First-principles data

| Compound | Space group | System | Method | Lowest optical phonon at the zone centre (negative if imaginary) [cm⁻¹] |
|---|---|---|---|---|
| Ag2CuPt3 | P-3m1 | - | MACE-MPA-0 (machine-learned potential) | 30.92 |
| TaRuNi4 | F-43m | - | MACE-MPA-0 (machine-learned potential) | 94.31 |
| BFCl2 | Cmcm | at 1.5 GPa | HSE06+D3 | 38.50 |
| Al2GaIn3P6 | C2/m | - | PET-OMat-S (machine-learned potential) | 53.06 |